a-Si$_3$N$_4$ surface bearing 4.3 NH$_2$ groups and 4.3 NH groups per nm², reaction N-H* + SiH3Me → N-SiH2Me* + H2 (SiH3Me = methylsilane), in-plane cell area 1.16 nm² by r2SCAN+rVV10 (remark: not checked against measurements; its edge-sharing tetrahedra may be unusually reactive; one patch of a glass that a learned potential made; the slab has a lower form) → ΔE$_r$ for forming the adsorbed products from the non-interacting reactants -0.81 eV, overall energy change of reaction from isolated reactants to isolated products -0.73 eV, energy cost of desorbing the volatile by-product 0.08 eV
wurtzite AlN with Zn on 4.17% of the cation sites and V on 2.08% of the cation sites, stress-free, one quasi-random Al45Zn2VN48 cell, uniform polarization reversal through the layered hexagonal structure by PBEsol (remark: not checked against measurements) → polarization reversal barrier 182.2 meV per formula unit, total energy change on polarization reversal with the dopant configuration frozen 1.2 meV per formula unit, P$_s$ along c (ΔP/2) 133.3 μC cm⁻²
reaction Al(Me-amd)(CH3)* → Al(Me-amd)* + CH3* on Rh(111), Me-amd: N,N'-dimethylacetamidinate by harmonic transition-state theory on RPBE//rev-vdW-DF2 (remark: no saddle, as the path falls straight to the products) → log₁₀ of the forward rate constant k$_f$ (s⁻¹) at 200 °C 13.0, log₁₀ of the forward rate constant k$_f$ (s⁻¹) at 300 °C 13.1, log₁₀ of the forward rate constant k$_f$ (s⁻¹) at 400 °C 13.1, log10(k$_{rev}$/s⁻¹) at 300 °C, per site at unit coverages 7.1
formation of cyclo[C(CCH)CHCHCHCH]* and H* from cyclo[C(CHCH)CHCHCHCH]* on the Mo(110) facet by optB88-vdW//rev-vdW-DF2 (remark: not checked against measurements) → Δ$_r$E for separately adsorbed species -0.35 eV
gas-phase dissociative ionization e⁻ + cyclohexene → C6H9⁺ (SMILES [CH]1C=CCCC1) + H + 2 e⁻ by B2GP-PLYP-D3(BJ)//ωB97X-D3(BJ) (remark: this method's mean absolute error is over its lab check's limit) → E$_{th}$ (thermochemical, 0 K) 10.36 eV
monoclinic HfO$_2$ (P2$_1$/c), Ba substitutional on Hf, spin state with total moment 1 μB for defect charge -1 and 0 μB for defect charge -2 by HSE06 (remark: one charge is never the lowest (negative U)) → mass-weighted atomic displacement between the relaxed -1 and -2 charge states 4.78 amu^½ Å, largest atom displacement on changing charge state, -1/-2 0.29 angstrom
gas-phase ion-pair dissociation e⁻ + ReO$_2$Br → ReO$_2$⁺ + Br⁻ + e⁻ by PBE0-D3(BJ)//ωB97X-D3(BJ) (remark: not checked against measurements; a ground state's spin is unsure) → E$_{th}$ (thermochemical, 0 K) 10.11 eV
adsorbate-free Cu (111) facet, surface Cu atom (bonded to 9 Cu, and to Br of the adsorbate; level with the adsorbate-free surface's top heavy atom; one of 10 alike) beside reacted SnBr4 (split into Br2Sn (on Cu) and 2 × Br (on Cu)), 1.14 nm⁻² coverage by PBEsol ΔSCF on r2SCAN+rVV10 geometries (remark: its lab check passed, but had no case like this; other products may be lower) → Cu 2p3/2 BE (vs. E$_F$, one-point calibration to experiment) 932.66 eV, Cu 2p3/2 relative binding energy (substrate line set to zero) -0.15 eV
β-ZrF$_4$(100) surface, ligand transfer F* + AlCl(CH3)2 → CH3* + AlFCl(CH3), which hands CH3 to a top Zr atom (originally bonded to 6 F; already with 2 CH3 in place of as many F), 1.54 nm² slab cell by r2SCAN+rVV10 (remark: the ligand ends on another atom) → zero-point contribution to the reaction energy with reactants and products both at infinite separation 0.01 eV
diamond cubic Si (Fd-3m), interstitial Ti, net spin 2 μB at charge +2 and 3 μB at charge +1 by HISS (remark: this level is far from its measurements; such barriers missed their lab check, and real ones can be far lower) → Marcus barrier for hole capture in charge state +1 0.27 eV
α-Al$_2$O$_3$, complex of a vacancy on the Al sublattice and a N substitutional on O, charge state +4, C1 symmetry by HSE06 at r2SCAN's lattice → length of the shortest N–O bond at the defect center 1.187 angstrom
adsorbed SiCl + adsorbed H → adsorbed HCl + adsorbed Si over Ir(111) by harmonic transition-state theory on RPBE//rev-vdW-DF2 → log10 of the forward rate constant in s⁻¹ at 200 °C, per site at unit coverages -6.8, log10 of the forward rate constant in s⁻¹ at 300 °C, per site at unit coverages -3.4, log10 of the forward rate constant in s⁻¹ at 400 °C, per site at unit coverages -0.9, log10(k$_{rev}$/s⁻¹) at 300 °C, per site at unit coverages 11.9
reaction Mo(N(CH3)2)2* → Mo(N(CH3)2)* + N(CH3)2* on Mo/N-terminated β-Mo2N(001) by harmonic transition-state theory on optB88-vdW//rev-vdW-DF2 (remark: the same calculation in rev-vdW-DF2 missed its lab check on barriers; the saddle has no imaginary mode on a rigid slab; an earlier saddle may be higher) → log₁₀ of the forward rate constant k$_f$ (s⁻¹) at 200 °C 0.9, log₁₀ of the forward rate constant k$_f$ (s⁻¹) at 300 °C 3.0, log₁₀ of the forward rate constant k$_f$ (s⁻¹) at 400 °C 4.5, log10(k$_{rev}$/s⁻¹) at 300 °C, per site at unit coverages 11.0
a-SiO$_2$ with 4.1 surface OH sites per nm², etch step (*O)SiF3 + H2O(g) + H2O(g) → *OH + H2O(g) + SiF3(OH)(g) (H2O breaking the last Si-O back bond, with a second H2O as the proton's relay; once the site has reacted with 2 HF), surface Si with pre-reaction bonds to F of 1.56, 1.57 and 1.57 Å and to O of 1.60 Å, of which the 1.60 Å one breaks, lateral cell area 1.45 nm² by transition-state theory on HSE06-D3(BJ)//r2SCAN+rVV10 (remark: r2SCAN+rVV10 missed its lab check on barriers; one patch of a glass that a learned potential made; one site of one small amorphous model; the products lie above the transition state; the surface is metastable, as it has a lower form) → log10 of the rate constant in s⁻¹ for reaction from the adsorbed state at 25 °C 2.3, log10 of the rate constant in s⁻¹ for reaction from the adsorbed state at 250 °C 7.4, log10 of the rate constant in s⁻¹ for reaction from the adsorbed state at 600 °C 10.2
Al-terminated γ-TiAl(110) bearing a NH$_2$ adlayer, slab cell with a surface area of 1.37 nm² by RPBE//rev-vdW-DF2 (remark: not checked against measurements; the surface itself rearranges) → average formation energy per adsorbate with respect to NH$_3$ and H$_2$ gases, 5.8 adsorbates/nm² -0.41 eV, average formation energy per adsorbate with respect to NH$_3$ and H$_2$ gases, 8.8 adsorbates/nm² -0.29 eV
HfAl$_2$O$_5$ (amorphous), one He atom, diffusion bottleneck of a single cell, in an Al2Hf2O4 ring, centered 1.59 Å from the closest atom of the guest-free glass, closest contact d(He–O) = 1.99 Å by r2SCAN on r2SCAN+rVV10 geometries (remark: not checked against measurements; a learned potential made the glass) → overall permeation barrier along the optimal minimum-energy path (MEP) through the glass, referenced to the isolated gas species 1.74 eV, E$_{TS}$ − E$_{min}$ for diffusion (TS: highest point of the easiest path through the glass, min: lowest-energy site) 1.41 eV
lone strontium atom on a free-standing one-layer 1T-SnS$_2$ membrane with two S vacancies, one in each face and as near each other as possible by rev-vdW-DF2 on r2SCAN+rVV10 geometries (remark: the same calculation in r2SCAN+rVV10 missed its lab check) → adsorption energy at the most stable site, relative to the isolated atom (positive = bound) 4.77 eV, energy at the most stable site relative to an adatom on the pristine sheet -1.04 eV
wurtzite GaN (P6$_3$mc), H substitutional on N, growth conditions chosen to minimise the dopant's formation energy, chemical potentials of -0.71 eV (H) and -1.3 eV (N) referenced to the elements by r2SCAN with HSE06 band edges (remark: not checked against measurements) → E$_{form}$ at the VBM (q = +2) -0.76 eV, E$_{form}$ at the VBM (q = +1) 1.59 eV, E$_{form}$ at the VBM (q = 0) 3.59 eV, E$_{form}$ at the VBM (q = -1) 7.25 eV, E$_{form}$ (E$_F$ at midgap) 2.45 eV
ZnInGaO4 (R3m), B on Ga's site, ordered model, neutral, 1e20 defects/cm³ by HSE06 (partly with r2SCAN force constants) + T-matrix and Boltzmann transport (remark: the same calculation in r2SCAN missed its lab check; the real, disordered material conducts heat much less well) → average phonon-defect scattering rate at 0.5 THz due to the mass difference only 0.0037 ns⁻¹, average phonon-defect scattering rate at 1 THz due to the mass difference only 0.056 ns⁻¹, average phonon-defect scattering rate at 1.5 THz due to the mass difference only 0.27 ns⁻¹, average phonon-defect scattering rate at 2 THz due to the mass difference only 0.75 ns⁻¹, average phonon-defect scattering rate at 3 THz due to the mass difference only 1.1 ns⁻¹, average phonon-defect scattering rate at 4 THz due to the mass difference only 3.9 ns⁻¹
SiH$_2$F$_2$ adsorbed on the Si-terminated CoSi$_2$(111) surface by rev-vdW-DF2 → adsorption-induced change in zero-point energy 0.02 eV, q$_{Bader}$(ads) -0.05 e, work-function difference between the surface with and without the adsorbate, one adsorbate per 1.12 nm² 0.32 eV, wavenumber of the stiffest harmonic adsorbate mode 2214 cm⁻¹
non-crystalline In–Ga–Zn oxide with [In]:[Ga]:[Zn] = 1:1:2, In atom (neighbours O at 2.09, 2.12, 2.14, 2.16 and 2.37 Å; nearest metal Ga at 3.08 Å; 4.77 Å from the defect) at an O vacancy holding one H (charge 0; as H on metal; the missing O was bonded to 1 In and 2 Zn; nearest metals In at 1.6 Å, Zn at 2.2 Å, Zn at 2.4 Å, Zn at 3.1 Å and Ga at 3.4 Å) by HSE06 on r2SCAN geometries (remark: not checked against measurements; a learned potential made the glass; it may ionize in a larger cell; this method's Ga and In couplings were 30 to 70% too small in two measured radicals; the isotropic part lacks core polarization; this form is never the stable one in HSE06) → isotropic hyperfine constant A$_{iso}$ of ¹¹⁵In 256 MHz, principal ¹¹⁵In hyperfine coupling constant of least magnitude 252 MHz, middle eigenvalue of the In-115 hyperfine matrix (ordered by magnitude) 252 MHz, largest-magnitude principal value of the ¹¹⁵In hyperfine tensor 265 MHz
anatase TiO2, (101) film at +2% biaxial strain, space group C2/m, the ideal anatase cell's axes, single domain at 0 K and fixed strain by r2SCAN+rVV10 with PBEsol's Born charges and ε∞ (remark: this method missed its lab check) → relative permittivity normal to the film between −1 and +1 MV/cm 46.4, out-of-plane induced polarization at 1 MV/cm 4.02 μC cm⁻², dielectric energy storage density under a field of 1 MV/cm perpendicular to the film 2.01 J/cm³
regular network Zn-O bond near the interface of a-InGa$_3$Zn$_2$O$_8$ with an a-HfO$_2$ overlayer, 0.3 Å into the amorphous HfO2 from interface 1, total charge 0, reaction: Zn-O + H2 → Zn-H + H-O by r2SCAN (remark: one path at one site in one model; the bonds that change differ from those named; not checked against measurements) → activation energy of the forward reaction 0.06 eV
bare TiN(100), reaction WCl5 → WCl4* + Cl* at a full inhibitor layer of aniline (bound by aniline → C6H6N* + ½ H2; 4.5 per nm²), less one molecule per cell,, 1.78 nm² cell, gas at 10 Pa by transition-state theory on rev-vdW-DF2//r2SCAN+rVV10 (remark: not checked against measurements; from a constrained structure, not a true saddle; with estimated vibrations) → base-10 logarithm of the reverse rate coefficient in s⁻¹ at 400 °C 4.2, log10 of the reaction probability at 400 °C 0.0
dissociation of adsorbed SiCl$_4$ into adsorbed SiCl$_3$ and Cl on O-covered, Si-terminated tetragonal MoSi$_2$(112) (12.1 O nm⁻²), slab cell with a surface area of 1.24 nm² by RPBE//rev-vdW-DF2 (remark: the surface itself rearranges; the layer has a lower arrangement that the search missed; may include a further rebuilding of the surface; the reactant is unbound in this method, so this means little) → forward activation barrier from the adsorbed reactant 1.36 eV
amorphous In-Ga-Zn oxide (In:Ga:Zn = 3:1:2), O atom (neighbours Ga at 1.86 Å (which has 5 O), Zn at 1.94 Å (4 O), Ga at 2.00 Å (5 O), Zn at 2.08 Å (4 O)), defect-free, quenched sample 2, 1 eV broadening, energy scale calibrated to ZnO's measured peak by r2SCAN with a full core hole (remark: such values missed their lab check; a learned potential made the glass) → leading-edge position of the O K-edge XAS at σ$_{abs}$ = 0.25 Mb 532.91 eV, centre of gravity of the oxygen K-edge X-ray absorption spectrum over 528–548 eV 539.03 eV, oxygen K-edge absorption peak energy (1st of 3 peaks) 534.9 eV, O K-edge XAS peak position (peak 2 of 3) 539.8 eV, energy of the 3rd of 3 absorption maxima at the oxygen K edge 545.6 eV
bare (0001) face of ruthenium, RuO4 adsorbed on a full inhibitor layer of C6H6 (bound by C6H6 → C6H6*; 2.5 per nm²), less one molecule per cell,, in-plane cell area 1.57 nm² by rev-vdW-DF2//r2SCAN+rVV10 (remark: not checked against measurements) → adsorption energy for molecular (undissociated) adsorption, negative if favorable -4.22 eV
layer of I adatoms on C54-TiSi$_2$(131) with Si/Ti termination (lattice constants a < b < c), slab cell with a surface area of 1.11 nm² by rev-vdW-DF2 → work function for an areal density of 0.9 adsorbates per nm² 4.87 eV, average QTAIM (Bader) charge per adsorbate at 0.9 nm⁻² -0.49 e, work function for an areal density of 1.8 adsorbates per nm² 5.19 eV, average QTAIM (Bader) charge per adsorbate at 1.8 nm⁻² -0.46 e, work function for an areal density of 2.7 adsorbates per nm² 5.40 eV, average QTAIM (Bader) charge per adsorbate at 2.7 nm⁻² -0.43 e
HfZrO4 (Pc), Cu migration by the interstitial mechanism, an ordered alloy, path: the lowest for long-range travel along one line, charge +2 by PBEsol (remark: a rival form or path lies close; not checked against measurements) → ΔV$_m$ (> 0 if the migration barrier rises under compression) 2.0 Å3
unimolecular decomposition of InCl(NH$_3$)(g) to In(NH$_3$)(g) and Cl(g) by r2SCAN-D4//ωB97X-D3(BJ) (remark: not checked against measurements) → dissociation energy at 0 K 4.58 eV
N_O in amorphous In-Ga oxide (In:Ga = 1:5), on a threefold O site with Ga neighbors at 1.87, 1.91 and 1.92 Å in the pristine host, Fermi energy at the conduction band edge, with respect to ½N$_2$ and ½O$_2$ by r2SCAN (remark: a learned potential made the glass; not checked against measurements, and a related check on crystals missed; a single hole may be bound too weakly; one site in one model) → E$_{form}$, charge state 0 4.18 eV
non-crystalline In–Ga–Zn oxide with [In]:[Ga]:[Zn] = 2:1:3, Zn atom (neighbours O at 1.98, 2.01, 2.03 and 2.03 Å; nearest metal Zn at 2.90 Å; 1.84 Å from the defect) at an O vacancy (charge +2; the missing O was bonded to 1 In, 1 Ga and 2 Zn; nearest metals Zn at 1.8 Å, In at 2.1 Å, Zn at 2.5 Å, Ga at 2.7 Å and Zn at 3.1 Å) by r2SCAN (remark: such values missed their lab check; a learned potential made the glass; includes a lasting rearrangement of the glass) → zinc-67 quadrupolar coupling C_Q 17.1 MHz, asymmetry η$_Q$ of the quadrupole coupling tensor 0.56